First-principles data

crystal, space group, method, result
monoclinic Rb2Dy2US6, "C2/m, no. 12", r2SCAN+rVV10, electron band mass 27.00 m0
monoclinic Hf4Ni2SbP, "Pm, no. 6", DFT-r2SCAN, DOS at the Fermi level 0.61 per eV per atom
orthorhombic ZrV2Mo, "Immm, no. 71", DFT-r2SCAN, plasma energy 3.93 eV; √⟨v_F²⟩ 3.13 ×10⁵ m/s; ρ0 × λ 11.1 ×10⁻¹⁶ Ω m²; minimum unscreened plasma frequency 3.26 eV; maximum plasma frequency 4.80 eV; resistivity scaling figure of merit ρλ for the best axis 7.42 ×10⁻¹⁶ Ω m²
tetragonal SrCu2AlSe4, "I-42m, no. 121", DFT-r2SCAN, maximum ρλ over the transport axes 54.5 ×10⁻¹⁶ Ω m²
monoclinic Tl2LaP2S7, "C2/m, no. 12", r2SCAN+rVV10, electron occupation of the 3p subshell per phosphorus atom 2.9; electron occupation of the 3p subshell per sulfur atom 4.6; S 3p-band center vs. VBM (occupied states) -2.23 eV
tetragonal NbNi2Zn, "P4/mmm, no. 123", DFT-r2SCAN, volume-normalized absorption cross section of a small nanosphere in water (400–700 nm) 16 μm²/μm³; volume-normalized absorption cross section of a small nanosphere in water (700–1350 nm) 4.1 μm²/μm³
CaGeTe2, Pm, r2SCAN+rVV10, E(VB) − E(VB−1) 1.14 eV
CaYRh2In4, Amm2, DFT-r2SCAN, enthalpy of formation -0.68 eV per atom